Calculated properties

PET-OMat-S (machine-learned potential) gives Mn4PdAl5 [P4/mmm] (remark: without LO-TO splitting) an ω_max(Γ) of 337 cm-1.

HSE06+D3(BJ) gives EuRuAs [P4/nmm] (remark: without LO-TO splitting) an ω_max(Γ) of 278 cm-1.

rev-vdW-DF2 gives Ge2SeTe [P21/m] (remark: without LO-TO splitting) an ω_max(Γ) of 176 cm-1.

SevenNet-l3i5 (machine-learned potential) predicts that rhombohedral Pb3SeO6 [R-3, #148] (remark: without LO-TO splitting) has an ω_max(Γ) of 598 cm-1.

PET-OMat-S (machine-learned potential) predicts that orthorhombic PdCuAuIn [Pmmm, #47] (remark: without LO-TO splitting) has an ω_max(Γ) of 178 cm-1.

DFT-PBEsol predicts that tetragonal K2SiBr6 [I4/m, #87] (remark: without LO-TO splitting) has an ω_max(Γ) of 346 cm-1.

PET-OMat-S (machine-learned potential) predicts that monoclinic Zr2CoGe [P21/m, #11] (remark: without LO-TO splitting) has an ω_max(Γ) of 233 cm-1.

PET-OMat-S (machine-learned potential) predicts that monoclinic AuAgGe4P4 [P2/c, #13] (remark: without LO-TO splitting) has an ω_max(Γ) of 419 cm-1.